1. K2ZrSnTe4 in P2/m: r²SCAN+rVV10 states at Fermi level with spin-orbit coupling 0.06 per eV per atom
2. Ba₆AuSe₂I₃ in C2/m: r²SCAN+rVV10 states at Fermi level with spin-orbit coupling 0.34 per eV per atom
3. La₅NiSn₂ in Pbam: r²SCAN states at Fermi level with spin-orbit coupling 0.68 per eV per atom
4. Ba₂Ta₅O₉ in P4/mmm: r²SCAN states at Fermi level with spin-orbit coupling 0.13 per eV per atom
5. Cs2Au3H6 in C2/m: r²SCAN states at Fermi level with spin-orbit coupling 0.04 per eV per atom
6. V2MoPt in P4/mmm: r²SCAN states at Fermi level with spin-orbit coupling 0.90 per eV per atom
7. Ca₂MnIr₄Ga₃ in P-4m2: r²SCAN states at Fermi level with spin-orbit coupling 0.37 per eV per atom
8. SrIrAl₉ in P6₃/mmc: r²SCAN states at Fermi level with spin-orbit coupling 0.33 per eV per atom
9. Rh₃Bi in Pm-3m: r²SCAN states at Fermi level with spin-orbit coupling 0.42 per eV per atom
10. Cu₂Au₆Zn in P4₂/mnm: r²SCAN states at Fermi level with spin-orbit coupling 0.33 per eV per atom
11. HfTiFeIr in F-43m: r²SCAN states at Fermi level with spin-orbit coupling 0.41 per eV per atom, cohesive energy with spin-orbit coupling 6.05 eV/atom
12. Y₄RhTe₂S in P2/m: r²SCAN+rVV10 states at Fermi level with spin-orbit coupling 0.55 per eV per atom